harmonic transition-state theory on rev-vdW-DF2 run on the reaction Mo(N(CH3)2)* → Mo* + N(CH3)2* on Mo(110) precovered with 10.7 O per nm², 1.12 nm² cell (remark: this method missed its lab check on clean surfaces' barriers; the layer has a lower arrangement that the search missed; the barrier may be too high, as the path starts above the reactants' lowest state; the layer rearranges into a higher form than its reference, and a lower one may exist) finished: base-10 logarithm of the per-site reverse rate constant in s⁻¹ at 300 °C and unit coverages = 2.6